compound, system, functional, binding energy Eb of one inserted H atom [eV], relaxation volume of one H interstitial [Å³], change in total cell magnetisation on addition of one hydrogen atom [μB]
cubic Laves phase LaNi₂, H interstitial defect (Hᵢ), r²SCAN, 0.22, 4.9, 0.00